Calculated properties

formula & symmetry & method & ρ$_{calc}$ [g cm⁻³] & ⟨d$_{NN}$⟩ [Å] & lattice parameter along the a axis [Å] & b-axis lattice constant [Å] & cell length c [Å] & average nearest-neighbor distance around Al (CN = 4) [Å] \\
\hline
In$_2$AlGa$_3$N$_6$ & P1, no. 1 & PBEsol & 6.133 & 1.960 & 5.306 & 5.688 & 5.693 & 1.897 \\